Simulation summary

When Pd<sub>5</sub>Ag<sub>7</sub> (C2/m) is calculated with SevenNet-0 (machine-learned potential), the lowest Γ-point phonon frequency excluding acoustic modes (imaginary reported as negative) is 44.57 cm⁻¹.
When ordered Sn<sub>0.25</sub>Ge<sub>0.75</sub> (R3m) is calculated with r2SCAN, the a-axis length is 4.180 Å, the unit cell dimension c is 20.51 Å, the density is 5.404 g/cc, the mean nearest-neighbour distance is 2.510 Å and the shortest distance between non-H atoms is 2.456 Å.
When a B dopant on a C site in Ta<sub>2</sub>Mo<sub>2</sub>CN (P-3m1) (1 of 4 replaced) is calculated with revTPSS (remark: doubtful: it includes the strain energy of another functional's geometry), the substitutional energy is 0.4 eV.
When AuCu<sub>7</sub>Sn<sub>8</sub> (P-3m1) is calculated with optB88-vdW, the near-Fermi-level density of states (DOS, window half-width ≈ 0.4 eV) is 0.341 states/eV per atom.
We ran AM05 on a S dopant on an O site (4-fold site) in La<sub>2</sub>Ni<sub>2</sub>O<sub>5</sub> (C2/c) (1 of 20 replaced) (remark: doubtful: the moment doesn't fit the electron count, so bands are partly filled on this k-mesh) and found that its calculated HOMO-LUMO gap is 0.000 eV.
We ran PBEsol on a Ni dopant on a Pt site (14-fold site) in Mg<sub>4</sub>Pt<sub>3</sub> (R-3m) (1 of 12 replaced) and found that its substitutional energy is 1.3 eV.
When Cd3HgSn2Si2P8 (C2) is calculated with PBEsol, the mixing enthalpy with respect to Ama2 Hg<sub>2</sub>SnSiP<sub>4</sub> and Ama2 Cd<sub>2</sub>SnSiP<sub>4</sub> is 0.578 meV per atom.
When a neutral C vacancy (next to 6 Nb) in Nb3CrAl2C2 (P3m1) (32-atom cell) is calculated with MS1, the near-Fermi-level density of states (DOS, window half-width ≈ 0.4 eV) is 0.454 states/eV per atom.
When the (1 0 0) face of SrCa<sub>4</sub>Ag<sub>2</sub> (P2<sub>1</sub>/m) (slab thickness = 7.7 Å) is calculated with HSE06 (remark: doubtful: it includes the strain energy of another functional's geometry), the E<sub>surf</sub> is 0.5 J m-2.
When Bi<sub>7</sub>Sb (R3m) is calculated with r2SCAN, the cell volume per atom is 36 Å3/atom.
We ran PBEsol on copper (Cu) (R-3m) and found that its near-Fermi-level density of states (DOS, window half-width ≈ 0.2 eV) is 0.309 states/eV per atom and its average v<sub>F</sub> is 9.850 10⁵ m/s.
When the (0001) surface of Ir (P63/mmc) (11.1 Å film) is calculated with r2SCAN, the near-Fermi-level density of states (DOS, window half-width ≈ 0.2 eV) is 1.164 states/eV per atom.